First-principles data

With DFT (PBEsol), we obtain for Fe3Sn (space group Fm-3m) an elastic constant C12 of 163.9 GPa, an elastic constant C44 of 114.7 GPa and a largest spin moment on one atom of 2.555 μB. Measurements on Fe3Sn (D0_19, P63/mmc) find an ordered moment of 2.27 μB (for Fe, 77 K).
Calculations on tetragonal MnAuZn<sub>2</sub> (space group P4/mmm) with DFT (PBEsol) yield an elastic constant C12 of 78.09 GPa, an elastic constant C13 of 123.0 GPa, an elastic constant C33 of 143.8 GPa, an elastic constant C44 of 67.04 GPa, a largest spin moment on one atom of 2.642 μB and a Poisson's ratio (Hill average) of 0.349.